compound & symmetry & system & method & remark & result \\
\hline
Sn & P6$_{3}$/mmc, no. 194 & - & revTPSS & - & near-Fermi-level density of states (DOS, window half-width ≈ 0.4 eV) 0.088 states/eV per atom \\
WGe$_{2}$ & I4/mmm, no. 139 & Mn$_{\mathrm{W}}$ center, substituted fraction x = 1/9 & DFT-PBEsol & - & near-Fermi-level density of states (DOS, window half-width ≈ 0.4 eV) 0.305 states/eV per atom; spin polarisation of the electronic states near the Fermi level 8.07 %; net spin magnetization integrated over the cell 0.901 μ_B; maximum local spin moment 1.055 μ_B \\
CaHfAs2 & R-3m & Zr substituting for Hf, under -0.5% of biaxial strain in the (0001) plane ({111} on the underlying cubic axes), 1 in 7 & DFT-PBEsol & - & near-Fermi-level density of states (DOS, window half-width ≈ 0.4 eV) 0.183 states/eV per atom \\
TiHfN$_{2}$ & P4/mmm, no. 123 & neutral N$_{\mathrm{i}}$ center, supercell size: 32 atoms & DFT-PBEsol & - & near-Fermi-level density of states (DOS, window half-width ≈ 0.4 eV) 0.352 states/eV per atom \\
L21 InAu$_{2}$Lu & - & Mg$_{\mathrm{In}}$ center, substituted fraction x = 1/8 & AM05 & - & near-Fermi-level density of states (DOS, window half-width ≈ 0.4 eV) 0.393 states/eV per atom \\
Si$_{7}$C$_{4}$Ge$_{3}$ & R3m, no. 160 & P$_{\mathrm{C}}$ center (site 4 of 4), with 8.33% phosphorus & DFT-PBE & - & near-Fermi-level density of states (DOS, window half-width ≈ 0.4 eV) 0.224 states/eV per atom \\
PdPtSi & I-4m2, no. 119 & neutral Pt$_{\mathrm{Si}}$ center, supercell size: 24 atoms & LAK & - & near-Fermi-level density of states (DOS, window half-width ≈ 0.4 eV) 0.390 states/eV per atom \\
TiHfS$_{2}$Se$_{2}$ & Pm, no. 6 & Bi$_{\mathrm{Se}}$ center (next to 1 Hf and 2 Ti), substituted fraction x = 1/8 & DFT (LDA) & - & near-Fermi-level density of states (DOS, window half-width ≈ 0.4 eV) 0.408 states/eV per atom \\
Hf$_{2}$CSn MAX phase & P6$_{3}$/mmc, no. 194 & neutral Sn$_{\mathrm{Hf}}$ center, supercell size: 32 atoms & DFT (r2SCAN) & - & near-Fermi-level density of states (DOS, window half-width ≈ 0.4 eV) 0.328 states/eV per atom \\
C40 NbSi$_{2}$ & - & As$_{\mathrm{Si}}$ center, with 16.7% arsenic & WC & - & near-Fermi-level density of states (DOS, window half-width ≈ 0.4 eV) 0.309 states/eV per atom \\
InBAsBi & R3m, no. 160 & Se$_{\mathrm{Bi}}$ center, with 25% selenium & DFT (r2SCAN) & doubtful & near-Fermi-level density of states (DOS, window half-width ≈ 0.4 eV) 0.175 states/eV per atom \\
NbTi$_{5}$ & P6/mmm, no. 191 & Zr$_{\mathrm{Ti}}$ center (14-fold site), substituted fraction x = 1/30 & DFT (r2SCAN) & - & near-Fermi-level density of states (DOS, window half-width ≈ 0.4 eV) 1.151 states/eV per atom \\
NiCoSi$_{4}$ & R-3m, no. 166 & Sn$_{\mathrm{Si}}$ center (10-fold site), substituted fraction x = 1/16 & DFT-PBE & - & near-Fermi-level density of states (DOS, window half-width ≈ 0.4 eV) 0.229 states/eV per atom \\
Si$_{4}$GeC$_{3}$ & P-43m, no. 215 & N$_{\mathrm{Ge}}$ center, substituted fraction x = 1/4 & PBE+D3(BJ) & - & near-Fermi-level density of states (DOS, window half-width ≈ 0.4 eV) 0.050 states/eV per atom \\
Ta3Nb3Ru2C4 & P-3m1 & Ge substituting for Ru, 25% Ge & DFT-PBE & - & near-Fermi-level density of states (DOS, window half-width ≈ 0.4 eV) 0.531 states/eV per atom \\
Ni4CuAl5 & P4/m & neutral Al-on-Ni antisite, 30-atom cell & DFT (r2SCAN) & - & near-Fermi-level density of states (DOS, window half-width ≈ 0.4 eV) 0.269 states/eV per atom \\
ZrHf$_{3}$N$_{4}$ & Pm-3m, no. 221 & C$_{\mathrm{N}}$ center (next to 4 Hf and 2 Zr), substituted fraction x = 1/16 & DFT-PBEsol & - & near-Fermi-level density of states (DOS, window half-width ≈ 0.4 eV) 0.291 states/eV per atom \\
NiSbS & P213 & Cl substituting for S, 1 in 8 & DFT-PBEsol & - & near-Fermi-level density of states (DOS, window half-width ≈ 0.4 eV) 0.419 states/eV per atom \\
NiCo$_{2}$Si$_{6}$ & P-3m1, no. 164 & Fe$_{\mathrm{Co}}$ center, with 12.5% iron & DFT-PBEsol & - & near-Fermi-level density of states (DOS, window half-width ≈ 0.4 eV) 0.297 states/eV per atom \\
C54 TiGe2 & Fddd & neutral Ge vacancy, 36-atom cell & DFT (LDA) & - & near-Fermi-level density of states (DOS, window half-width ≈ 0.4 eV) 0.463 states/eV per atom \\
Pt2In3Sn & R3m & - & DFT (LDA) & - & near-Fermi-level density of states (DOS, window half-width ≈ 0.4 eV) 0.393 states/eV per atom \\
Si$_{3}$C & P-4m2, no. 115 & Sb$_{\mathrm{Si}}$ center (next to 4 Si), with 3.33% antimony & DFT-PBE & - & near-Fermi-level density of states (DOS, window half-width ≈ 0.4 eV) 0.116 states/eV per atom \\
PtSnNbS$_{6}$ & - & two-dimensional (2D) nanosheet & SCAN & - & near-Fermi-level density of states (DOS, window half-width ≈ 0.4 eV) 0.307 states/eV per atom \\
Ni$_{3}$Pt$_{4}$ & Cm, no. 8 & - & DFT (r2SCAN) & - & near-Fermi-level density of states (DOS, window half-width ≈ 0.4 eV) 0.882 states/eV per atom; spin polarisation of the electronic states near the Fermi level -39.80 %; maximum local spin moment 1.001 μ_B \\